Calculated properties

| crystal | space group | system | functional | remark | result | experiment |
|---|---|---|---|---|---|---|
| tetragonal Ti5Te4 | I4/m, no. 87 | neutral native Ti interstitial, 27-atom cell | PBE | - | D(E) averaged from about 0.4 eV below to about 0.4 eV above E_F 0.900 states/eV per atom | - |
| 4H-zinc sulphide(10-10) slab | P6_3mc, no. 186 | 10.0 Å film | HSE06@PBE | - | calculated E_g 3.04 eV | bulk ZnS (4H, P63mc): band gap = 3.85 eV |
| rhombohedral NaLiTaNbO6 | R3, no. 146 | - | PBEsol | doubtful: it includes the strain energy of another functional's geometry | formation energy -2.64 eV/atom | - |
| orthorhombic CoNi2Si6 | Fmmm, no. 69 | - | GFN1-xTB (tight binding) | - | average volume per atom 14.4 Å³/atom | - |
| tetragonal NiIn2(101) slab | I4/mcm, no. 140 | 6.3 Å film | PBE | - | surface energy per unit area 0.69 J m-2 | - |
| matlockite-type SrFBr | P4/nmm | (100) surface, 8.3 Å film | PBE | - | surface energy per unit area 0.42 J m-2 | - |
| monoclinic Sc2AlN3 | C2/m, no. 12 | - | PBE | - | electron band mass 0.33 m_0 | - |
| hexagonal CaCuP | P6_3/mmc, no. 194 | Au dopant on a Cu site, 1 in 8 | r²SCAN+SOC | doubtful: it includes the strain energy of another functional's geometry | substitution energy E_sub -0.03 eV | - |
| monoclinic gallium(III) oxide(100) slab | - | 18.2 Å film | PBE+D4 | doubtful: it includes the strain energy of another functional's geometry | surface energy per unit area 0.87 J m-2 | - |
| trigonal NbSiC2 | P3m1, no. 156 | N dopant on a C site (site 5 of 6), 1 in 18 | r2SCAN | - | cell parameter a 3.198 angstrom; cell parameter along the c axis 16.46 angstrom; mean distance between the dopant and its 4 nearest neighbours 1.969 angstrom; relative change in volume per atom -0.507 % | - |
| hexagonal ZrNiAl | P-62m, no. 189 | - | PBE | - | average volume per atom 16.1 Å³/atom | - |
| monoclinic ordered AlP0.5Sb0.5 | Cm, no. 8 | - | LDA | - | calculated direct band gap 0.870 eV | - |
| cubic nickel disilicide (NiSi2) | Fm-3m, no. 225 | (111) slab, 6.2 Å film | PBE | doubtful: it includes the strain energy of another functional's geometry | surface energy per unit area 1.03 J m-2 | - |
| trigonal CsTlI2(10-10) slab | P-3m1, no. 164 | 18.0 Å film | PBE | - | surface energy per unit area 0.08 J m-2 | - |
| rhombohedral ScBiAl2O6 | R3, no. 146 | - | PBEsol | - | average ε_∞ 5.341; long-wavelength index of refraction (isotropic average) 2.311; birefringence Δn (n_e − n_o) -0.016 | - |
| monoclinic Cd4STeSe2 | Pm, no. 6 | - | Stillinger-Weber (force field) | - | average volume per atom 28.4 Å³/atom | - |
| SnGeSb4Te8 | C2/m | sheet, 1 layer | rev-vdW-DF2 | - | average nearest-neighbor distance 3.018 angstrom; height difference Δz between the highest and lowest atoms 11.07 angstrom; cell parameter a 4.300 angstrom; b-axis lattice constant 7.466 angstrom | - |
| monoclinic SrHfRu4Si4(010) slab | C2/m, no. 12 | 4.1 Å film | optB88-vdW | - | D(E) averaged from about 0.2 eV below to about 0.2 eV above E_F 0.811 states/eV per atom | - |
| NaFeAs | - | (100) film, about 8 Å thick (on the ordered crystal's own axes), with Ga for the outermost As | PBE | - | average nearest-neighbor distance 2.538 angstrom; height difference Δz between the highest and lowest atoms 6.583 angstrom; nearest-neighbor distance between a substituted site and the rest of the film 2.345 angstrom | - |
| L12 Au3Ni(111) slab | - | 6.9 Å film | PBE | doubtful: it includes the strain energy of another functional's geometry | surface energy per unit area 0.83 J m-2 | - |
| tetragonal lanthanum dicarbide(001) slab | I4/mmm, no. 139 | 16.3 Å film | WC | - | electron work function 4.10 eV | - |
| orthorhombic InAl2P3(100) slab | Cmc2_1, no. 36 | 17.9 Å film | PBE+D3(BJ) | - | ionization potential 5.62 eV | - |
| orthorhombic NbPdSi(001) slab | Pnma, no. 62 | 3.7 Å film | PET-OMAD-S (machine-learned potential) | - | surface energy per unit area 2.24 J m-2 | - |
| Mg3Zn5O8 | Amm2 | Ni substituting for Zn (site 1 of 3), 10% Ni | LDA | - | cell parameter a 3.217 angstrom; b-axis lattice constant 12.79 angstrom; cell parameter along the c axis 8.883 angstrom; mean distance between the dopant and its 4 nearest neighbours 1.926 angstrom; relative change in volume per atom -0.307 % | - |